Calculated properties

HfSi5N8 in Pm | vdW-DF-cx (remark: doubtful: it includes the strain energy of another functional's geometry) | E_form -1.2 eV/atom
CSi9 in I-4 | PBEsol | E_form 0.1 eV/atom
Co2InAs in P21 | r²SCAN (remark: doubtful: it includes the strain energy of another functional's geometry) | E_form 0.1 eV/atom
BaSr₂Hf₃O₉ in Cmmm | WC | E_form -3.7 eV/atom
Mo4InSe8 in F-43m | MACE-MPA-0 (machine-learned potential) | E_form -0.6 eV/atom
Pd2Si in P63/mmc | PBE | E_form -0.5 eV/atom; vs expt.: Pd2Si (P-62m): formation enthalpy -240 kJ/mol (298 K)
NbSiCSn in Pmm2 | vdW-DF-cx | E_form 0.5 eV/atom
Co4Al3B2 in P4/mmm | PBE | E_form -0.4 eV/atom
TiVCo₂ in Pmm2 | SevenNet-0 (machine-learned potential) | E_form -0.3 eV/atom
LaLuO3 in P21/m | PBE | E_form -3.5 eV/atom
MgGeNAs in P3m1 | PBE | E_form -0.3 eV/atom
AuSn₈Sb in C222 | r²SCAN (remark: doubtful: it includes the strain energy of another functional's geometry) | E_form 0.1 eV/atom
In₂AlSb₃ in P3m1 | PBEsol+D3(BJ) (remark: doubtful: it includes the strain energy of another functional's geometry) | E_form 0.0 eV/atom
GaAlNP in P3m1 | SCAN (remark: doubtful: it includes the strain energy of another functional's geometry) | E_form -0.6 eV/atom
Pb2HfTiO6 in P4mm | SCAN (remark: doubtful: it includes the strain energy of another functional's geometry) | E_form -2.7 eV/atom
BaZrPb2Se7 in Imma | PBE (remark: doubtful: it includes the strain energy of another functional's geometry) | E_form -0.8 eV/atom
VNbO₄ in Cmmm | SCAN (remark: doubtful: it includes the strain energy of another functional's geometry) | E_form -2.8 eV/atom
Cs2SnCl6 in I4/mmm | MACE-MPA-0 (machine-learned potential) | E_form -1.7 eV/atom
Ti₃SiGe₄ in P3m1 | optB88-vdW (remark: doubtful: it includes the strain energy of another functional's geometry) | E_form 0.4 eV/atom
LaScAl₂O₆ in I4̄2m | SevenNet-0+D3(BJ) (machine-learned potential) | E_form -3.3 eV/atom
WSSe in P3m1 | LDA (remark: doubtful: it includes the strain energy of another functional's geometry) | E_form -0.8 eV/atom
ZrVC₂ in P4/mmm | PW91 | E_form -0.5 eV/atom
Lu₃Gd₂Si₃ in P6₃/mcm | PBE+U | E_form -0.6 eV/atom
In₃Ga₂AlAs₆ in P4̄m2 | LDA (remark: doubtful: it includes the strain energy of another functional's geometry) | E_form -0.3 eV/atom
SnSrTi₂O₆ in P4mm | MACE-MPA-0+D3(BJ) (machine-learned potential) (remark: doubtful: it relaxed to a cell whose proportions differ from the given one's by over 8%) | E_form -2.9 eV/atom
CdZnF₄ in I4₁/a | PBE | E_form -2.2 eV/atom
LiBiO₃ in R3̄c | PBE+D3(BJ) (remark: doubtful: it includes the strain energy of another functional's geometry) | E_form -1.3 eV/atom
W₂Se₃Te in P3̄m1, P3̄m1 configuration, 5% heteroatomic pairs | PBE+D3(BJ) | E_form -0.4 eV/atom
NaLaRu2O6 in P4/mmm | MACE-MPA-0 (machine-learned potential) | E_form -1.8 eV/atom
GaLuO₃ in Cm | vdW-DF-cx (remark: doubtful: the cells may differ in a second way, such as a distortion that only some of them made, so their differences needn't come from the stated change) | E_form -2.8 eV/atom
PtSTe in R3m | r²SCAN+D3(BJ) | E_form 0.0 eV/atom
TaWMo in Amm2 | PBEsol | E_form -0.1 eV/atom